Crystal & Space group & Method & Cell volume per atom [Å3/atom] \\
\hline
ordered RuSe$_{0.5}$S$_{1.5}$ & R-3, rhombohedral & r2SCAN+rVV10 & 15.5 \\
InMg$_4$PSe$_4$ & Cmc2$_1$, orthorhombic & r2SCAN+rVV10 & 26.1 \\
Zn$_2$PtRh & Fm-3m, cubic & DFT-r2SCAN & 13.6 \\
Ni2Al2O5 & P-3 & r2SCAN+U & 8.9 \\
CaCl$_2$F$_{12}$ & P-3, trigonal & DFT-r2SCAN & 14.9 \\
IrMgLiH$_6$ & P-31c, trigonal & DFT-r2SCAN & 11.6 \\
WNa$_4$Se$_4$S & Pnma, orthorhombic & r2SCAN+rVV10 & 25.2 \\
SnGeC & P-3m1, trigonal & DFT-r2SCAN & 22.4 \\